First-principles data

Cs2HfS3 [Cmcm]; r²SCAN; density: 4.44 g/cm³; energy above competing phases: -79 meV/atom; cohesive energy: 4.54 eV/atom
CdZnTe2 [I-42d]; r²SCAN; density: 5.64 g/cm³; energy above competing phases: 4 meV/atom; cohesive energy: 2.33 eV/atom
MgHg24Cd12Se36 [P1], NM calculation; r2SCAN+rVV10; density: 7.16 g/cm³; cohesive energy: 2.22 eV/atom
TiCoGe [P-62m]; r²SCAN; density: 7.27 g/cm³; energy above competing phases: -16 meV/atom; cohesive energy: 5.00 eV/atom; states at Fermi level: 0.29 per eV per atom
Ga6SnTe10 [C2]; r2SCAN+rVV10; density: 5.58 g/cm³; energy above competing phases: -5 meV/atom; cohesive energy: 3.12 eV/atom; vs expt.: Ga6SnTe10 (rhombohedral, R32): density = 5.68 g/cm³ (X-ray diffraction)
Zn4Te3Se [P-43m]; r2SCAN+rVV10; density: 5.63 g/cm³; energy above competing phases: 18 meV/atom; cohesive energy: 2.71 eV/atom
o-Ni4B3; r²SCAN; density: 7.72 g/cm³; energy above competing phases: -19 meV/atom; cohesive energy: 5.59 eV/atom; states at Fermi level: 0.39 per eV per atom; vs expt.: density = 7.55 g/cm³ (o-Ni4B3, orthorhombic)
Lu7Y8CuO16(O2)8 [P1]; r²SCAN; density: 6.95 g/cm³; energy above competing phases: 56 meV/atom; cohesive energy: 6.30 eV/atom
Ca5Rh2 [C2/c]; r²SCAN; density: 3.43 g/cm³; energy above competing phases: -17 meV/atom; cohesive energy: 3.38 eV/atom; states at Fermi level: 0.49 per eV per atom
Y5CuTe4 [I4/m]; r²SCAN; density: 5.94 g/cm³; energy above competing phases: 35 meV/atom; cohesive energy: 4.65 eV/atom; states at Fermi level: 0.32 per eV per atom
Ti18C15N [C2/m]; r²SCAN; density: 4.81 g/cm³; cohesive energy: 7.04 eV/atom; states at Fermi level: 0.254 per eV per atom
UPtSn [P-62m]; r²SCAN; density: 13.49 g/cm³; energy above competing phases: 16 meV/atom; cohesive energy: 5.55 eV/atom; states at Fermi level: 0.52 per eV per atom
Ca8La8Mn7Fe8ScO48 [P1]; r2SCAN+U; density: 5.59 g/cm³; energy above competing phases: 10 meV/atom; states at Fermi level: 0.10 per eV per atom
Cu2CdSnTe2Se2 [Fmm2]; r²SCAN; density: 5.86 g/cm³; energy above competing phases: 30 meV/atom; cohesive energy: 3.06 eV/atom
SrRu2P2 [I4/mmm]; r²SCAN; density: 6.36 g/cm³; energy above competing phases: -222 meV/atom; cohesive energy: 5.28 eV/atom; states at Fermi level: 0.31 per eV per atom
Mn2Ir [I4/mmm]; r²SCAN; density: 11.84 g/cm³; energy above competing phases: 19 meV/atom; cohesive energy: 4.92 eV/atom; states at Fermi level: 0.33 per eV per atom
Ta5W [C2/m]; PBEsol; density: 17.45 g/cm³; energy above competing phases: 6 meV/atom; states at Fermi level: 1.08 per eV per atom
Ti4MnRu3 [P4/mmm]; r²SCAN; density: 7.93 g/cm³; energy above competing phases: 4 meV/atom; cohesive energy: 5.76 eV/atom; states at Fermi level: 0.32 per eV per atom
Sr3GeO5 [I4/mcm]; r²SCAN; density: 5.19 g/cm³; energy above competing phases: 24 meV/atom; cohesive energy: 5.38 eV/atom
Zr2AuSb3 [P-4m2]; r2SCAN+rVV10; density: 8.05 g/cm³; energy above competing phases: 256 meV/atom; cohesive energy: 4.43 eV/atom; states at Fermi level: 0.35 per eV per atom
FePd4 [I4/m]; r2SCAN+rVV10; density: 11.16 g/cm³; energy above competing phases: 26 meV/atom; cohesive energy: 4.66 eV/atom; states at Fermi level: 0.81 per eV per atom
PbMg7Sb8F40 [P1]; r²SCAN; density: 4.40 g/cm³; energy above competing phases: 50 meV/atom; cohesive energy: 4.20 eV/atom
ErNiGa2 [Cmcm]; r²SCAN; density: 9.13 g/cm³; energy above competing phases: -29 meV/atom; states at Fermi level: 0.36 per eV per atom
Cr47C48As [P-62m]; r²SCAN; density: 6.51 g/cm³; energy above competing phases: 155 meV/atom; cohesive energy: 5.40 eV/atom; states at Fermi level: 0.33 per eV per atom